With r2SCAN+rVV10, we obtain for MoSe$_8$Ti$_2$Zr [C2/m] (+3% (100) biaxial strain, out-of-plane dimension fixed) a mean distance to the nearest neighbour of 2.591 Å, a shortest distance from Se to its first shell of neighbours of 2.564 Å and a longest distance from Se to its first shell of neighbours of 2.687 Å. With PBEsol+DMFT, we obtain for CrIr3 [P63/mmc] a largest lasting moment of a d shell in the paramagnet of 0.403 μB, a largest instantaneous moment of a d shell of 2.057 μB and a mass enhancement of the quasiparticles of 1.218.